Calculated properties

DFT-r2SCAN predicts that a complex of an As atom occupying a Ge lattice site and an Al atom occupying a Ge lattice site in rutile germania (space group P42/mnm, no. 136) (in the q = 0 charge state) (remark: such values missed their lab check) has an initial-state chemical shift of the germanium 2p binding energy for one atom 4.2 Å from the centre of the defect, referenced to the perfect lattice of -0.23 eV and an initial-state chemical shift of the germanium 2p binding energy for one atom 4.3 Å from the centre of the defect, referenced to the perfect lattice of 0.22 eV. DFT-r2SCAN gives a complex of a substitutional Sb atom and a substitutional Al atom in germanium-I (defect charge 0, lattice constants taken from experiment) (remark: such values missed their lab check; one k-point can split like atoms by about 0.3 eV) an initial-state Ge 2p core-level shift (CLS) in binding energy vs. pristine bulk, mean over 3 atoms 3.1 Å from the defect centre of -0.48 eV, an initial-state Ge 2p core-level shift (CLS) in binding energy vs. pristine bulk, mean over 3 atoms 3.3 Å from the defect centre of 0.20 eV, an initial-state Ge 2p core-level shift (CLS) in binding energy vs. pristine bulk, mean over 5 atoms 4.2 Å from the defect centre of -0.04 eV and an initial-state Ge 2p core-level shift (CLS) in binding energy vs. pristine bulk, mean over 3 atoms 5.0 Å from the defect centre of -0.08 eV.